Simulation summary

When As1 Cl1 Lu1 Tl1 in R3m is calculated with SevenNet-0+D3(BJ) (machine-learned potential) (remark: without LO-TO splitting), the highest phonon wavenumber at q = 0 (without LO–TO splitting) is 199 1/cm. When altaite (PbTe) is calculated with r2SCAN, the cell length a is 6.535 Å, the ρ is 7.967 g/cc, the average distance from each atom to its closest neighbor is 3.268 Å and the average nearest-neighbor distance around Te (CN = 6) is 3.268 Å. When it is measured, a = 6.46 Å (cubic, 298 K) and the density is 8.16 g/cm³ (altaite, 293 K). When the (010) face of Mo2 Nb1 W2 in Fmmm (film 9.0 angstroms in thickness) is calculated with PBEsol, the E_surf is 3.17 J/m2. When the (010) face of Pd1 Si2 Ti1 in Pmn21 (film 17.2 angstroms in thickness) is calculated with PBE+rVV10L (remark: doubtful: it includes the strain energy of another functional's geometry), the E_surf is 1.05 J/m2. We ran LDA on the (11-20) face of Ag1 Al1 in R-3m (film 4.4 angstroms in thickness) and found that its N(E) within ~0.2 eV of EF is 0.629 states/eV per atom. We ran PBE+D3(BJ) on As1 Ca2 Cd2 I2 Sb1 in Fmm2 and found that its mean atomic volume is 39.9 A^3/atom. When a nanosheet of ordered MgI1.25Br0.75 in Cm (layer count 2) is calculated with HSE06@PBE, the ionization energy is 7.04 eV. We ran MACE-MPA-0 (machine-learned potential) on the (11-20) face of Hg1 N2 Sn1 in R3m (film 7.1 angstroms in thickness) and found that its E_surf is 0.58 J/m2. When Cd2 S8 Se1 Te1 Zn8 in Pm is calculated with revPBE (remark: doubtful: it includes the strain energy of another functional's geometry), the mixing energy relative to CdZn4S4Te and CdZn4S4Se in the R3m structure is 0.394 meV per atom. When Nb2 S7 Se1 W2 in Pm is calculated with optB88-vdW, the theoretical electronic band gap is 0.00 eV. When a nanosheet of Re1 S4 V1 is calculated with PET-OMat-S (machine-learned potential), the enthalpy of formation is -0.78 eV/atom. We ran MACE-MPA-0 (machine-learned potential) on C14 ZrMn2 in P63/mmc and found that its mean atomic volume is 14.5 A^3/atom.